tungsten disulfide, freestanding sheet, two layers, parallel, S over a hollow / HSE / electron affinity 3.98 eV